optB86b-vdW run on InN (indium mononitride) finished: longitudinal speed of sound = 5.40 km/s, transverse speed of sound = 2.77 km/s, Debye temperature = 368 K; vs measured: Debye temperature = 660 K (298 K)
optB88-vdW run on rock salt lithium chloride finished: longitudinal speed of sound = 5.61 km/s, transverse speed of sound = 3.34 km/s, Debye temperature = 431 K; vs measured: longitudinal speed of sound = 5.17 km/s (rock salt, 300 K, Hill average of measured single-crystal constants, ultrasonic pulse), transverse speed of sound = 3.058 km/s (NaCl structure, polycrystal, derived from elastic constants and density, VRH average), Debye temperature = 422 K